Calculated properties

ZnSe, iodine-for-selenium substitution | r2SCAN meta-GGA | Bader charge of the I atom (defect charge +1): -0.42 e